{"formula": "LuCu7O12", "sg": "Im-3", "xc": "r²SCAN+U", "V/N [A^3/atom]": 9.4}
{"formula": "NiCo3S4", "sg": "R3m", "xc": "r²SCAN+rVV10", "V/N [A^3/atom]": 14.7}
{"formula": "NiFe4W3O16", "sg": "#5", "xc": "r²SCAN+U", "V/N [A^3/atom]": 10.8}
{"formula": "La2NbAg", "sg": "#2", "xc": "r²SCAN", "V/N [A^3/atom]": 28.2}
{"formula": "Mg3RuO5", "sg": "#63", "xc": "r²SCAN", "V/N [A^3/atom]": 10.0}
{"formula": "NiNb2N3", "sg": "#189", "xc": "r²SCAN", "V/N [A^3/atom]": 10.8}
{"formula": "OsSb2O7", "sg": "#14", "xc": "r²SCAN+rVV10", "V/N [A^3/atom]": 11.1}
{"formula": "Cu3TaSe3S", "sg": "#160", "xc": "r²SCAN", "V/N [A^3/atom]": 22.2}
{"formula": "Ag2TiNbS4", "sg": "P3", "xc": "r²SCAN+rVV10", "V/N [A^3/atom]": 18.6}
{"formula": "Ni2AlZr2N5", "sg": "#139", "xc": "r²SCAN", "V/N [A^3/atom]": 10.3}
{"formula": "LiHgAs", "sg": "#62", "xc": "r²SCAN+rVV10", "V/N [A^3/atom]": 21.0}
{"formula": "TiGe2O6", "sg": "#15", "xc": "r²SCAN", "V/N [A^3/atom]": 12.9}
{"formula": "PCl5", "sg": "#129", "xc": "r²SCAN+rVV10", "V/N [A^3/atom]": 26.7}
{"formula": "Cs2PtHg", "sg": "#63", "xc": "r²SCAN", "V/N [A^3/atom]": 37.2}
{"formula": "Mg3Te2Se", "sg": "#9", "xc": "r²SCAN+rVV10", "V/N [A^3/atom]": 30.7}
{"formula": "BiAuO(SO4)", "sg": "#14", "xc": "r²SCAN+rVV10", "V/N [A^3/atom]": 15.3}
{"formula": "Ti2TaVN6", "sg": "#17", "xc": "r²SCAN", "V/N [A^3/atom]": 12.3}
{"formula": "Ni5B3", "sg": "#15", "xc": "r²SCAN", "V/N [A^3/atom]": 8.5}
{"formula": "Cs2K2Tc2O3(PO4)2", "sg": "#166", "xc": "HSE06", "V/N [A^3/atom]": 16.8}
{"formula": "LaCoInO5", "sg": "#2", "xc": "r²SCAN+U", "V/N [A^3/atom]": 12.0}
{"formula": "FeRu4Al3", "sg": "#123", "xc": "r²SCAN", "V/N [A^3/atom]": 13.2}
{"formula": "Ba2Ag4O3", "sg": "C2/m", "xc": "r²SCAN", "V/N [A^3/atom]": 18.2}
{"formula": "HfTi2C2", "sg": "#166", "xc": "r²SCAN", "V/N [A^3/atom]": 13.2}
{"formula": "La2NiMnO6", "sg": "#2", "xc": "r²SCAN+U", "V/N [A^3/atom]": 12.2}